Formula; Symmetry; Case; Functional; Result
Zn4S3Se; R3m; -; PBE+SOC; directionally averaged hole effective mass (harmonic mean) 0.371 m₀
monoclinic Ge4SSe2Te; Pm, #6; [010] axis strained uniaxially by -0.75%; rev-vdW-DF2; "directionally averaged hole effective mass (harmonic mean) 0.301 m₀; strain-induced change in total energy 0.285 meV atom⁻¹; uniaxial normal stress (compression negative) -0.401 GPa"